Simulation summary

Crystal, Case, Functional, Remark, Result
"Al2O3(0001) (α phase, clean surface)", "ordered monolayer of the thiol C6HF5S (R-SH → RS* + H*, R = pentafluorophenyl, H* on a surface anion), 3.41 molecules per nm², 2 per cell", r2SCAN+rVV10 on rev-vdW-DF2 geometries, this kind of calculation missed its lab check; such changes were mostly too negative, "change in work function on coating (the step in the vacuum level, with no band bending) 1.65 eV"
bare Mo(110) surface, "ordered monolayer of the sulfonic acid C4H10O3S (R-SO3H → RSO3* + ½ H2, R = butyl), 4.09 molecules per nm², 2 per cell", rev-vdW-DF2, this kind of calculation missed its lab check; such changes were mostly too negative, change in work function on coating -2.94 eV
bare m-HfO2(-111) surface, "ordered monolayer of the thiol C7H8S (R-SH → RS* + H*, R = benzyl, H* on a surface anion), 4.58 molecules per nm², 2 per cell", r2SCAN+rVV10 on rev-vdW-DF2 geometries, "this kind of calculation missed its lab check; such changes were mostly too negative; protons moved, so the layer isn't quite the equation's product", "change in work function on coating (the step in the vacuum level, with no band bending) -0.77 eV"
bare Cu(111), "ordered monolayer of the phosphonic acid C8H19O3P (R-PO(OH)2 → RPO3H* + ½ H2, R = octyl), 5.21 molecules per nm², 2 per cell", rev-vdW-DF2, this kind of calculation missed its lab check; such changes were mostly too negative, change in work function on coating -1.28 eV
bare monoclinic WO3(001), "ordered monolayer of the carboxylic acid C13H26O2 (R-COOH → RCOO* + H*, R = dodecyl, H* on a surface anion), 1.84 molecules per nm², 1 per cell", BEEF-vdW on rev-vdW-DF2 geometries, "this kind of calculation missed its lab check; such changes were mostly too negative; protons moved, so the layer isn't quite the equation's product", "change in work function on coating (the step in the vacuum level, with no band bending) -1.27 eV"
bare W(110), "ordered monolayer of the thiol C11H24S (R-SH → RS* + ½ H2, R = undecyl), 4.72 molecules per nm², 1 per cell", BEEF-vdW on rev-vdW-DF2 geometries, this kind of calculation missed its lab check; such changes were mostly too negative, change in work function on coating -1.95 eV
clean anatase TiO2(101) surface, "ordered monolayer of the amine C4H11N (R-NH2 → RNH2*, R = butyl), 2.58 molecules per nm², 1 per cell", r2SCAN+rVV10 on rev-vdW-DF2 geometries, this kind of calculation missed its lab check; such changes were mostly too negative, "change in work function on coating (the step in the vacuum level, with no band bending) -1.89 eV"
bare TiN(100), "ordered monolayer of the carboxylic acid C9H18O2 (R-COOH → RCOO* + ½ H2, R = octyl), 4.48 molecules per nm², 2 per cell", r2SCAN+rVV10 on rev-vdW-DF2 geometries, this kind of calculation missed its lab check; such changes were mostly too negative, change in work function on coating 0.21 eV
α-quartz SiO2(0001) surface with a geminal silanol density of 9.7 nm⁻², "ordered monolayer of the silanetriol C11H24O3Si (O-H* + R-Si(OH)3 → O-Si(OH)2R* + H2O, R = undec-10-enyl), 4.87 molecules per nm², 1 per cell", BEEF-vdW on rev-vdW-DF2 geometries, this kind of calculation missed its lab check; such changes were mostly too negative; the silanes aren't cross-linked; includes a rearrangement of the surface, "change in work function on coating (the step in the vacuum level, with no band bending) -1.02 eV"
bare Ir(111) surface, "ordered monolayer of the thiol C8H18S (R-SH → RS* + ½ H2, R = octyl), 5.24 molecules per nm², 1 per cell", optB88-vdW on rev-vdW-DF2 geometries, this kind of calculation missed its lab check; such changes were mostly too negative; noisy by about 0.05 eV, change in work function on coating -2.31 eV
bare Co(0001), "ordered monolayer of the thiol C2H6S (R-SH → RS* + ½ H2, R = ethyl), 4.76 molecules per nm², 1 per cell", r2SCAN+rVV10 on rev-vdW-DF2 geometries, this kind of calculation missed its lab check; such changes were mostly too negative, change in work function on coating -2.12 eV
bare Ru(0001), "ordered monolayer of the thiol C10H5F17S (R-SH → RS* + ½ H2, R = 1H,1H,2H,2H-perfluorodecyl), 2.65 molecules per nm², 1 per cell", r2SCAN+rVV10 on rev-vdW-DF2 geometries, this kind of calculation missed its lab check; such changes were mostly too negative, change in work function on coating -1.02 eV